RPBE against the same mixture run on tetragonal Cu2Si2Sr in I4/mmm, compare: mixture finished: E_RPBE(compound) − E_RPBE(competing-phase mixture) = -4 meV per atom
RPBE against the same mixture run on orthorhombic CoGa2Y in Cmcm, compare: mixture finished: E_RPBE(compound) − E_RPBE(competing-phase mixture) = -28 meV per atom